formula	method	remark	result
FeGe/AlGaN$_2$(0001) interface	r2SCAN with HSE06 band edges	this method failed its lab check	Φ$_{Bn}$ 1.34 eV; Φ$_{Bp}$ 2.84 eV
P6$_3$/mmc BN(0001) covered by P4/nmm PbBrF(001)	r2SCAN+rVV10	-	work per unit area to separate the interface into two free surfaces 0.25 J m-2; shortest distance across the interface 3.45 angstrom; interface dipole barrier 0.20 eV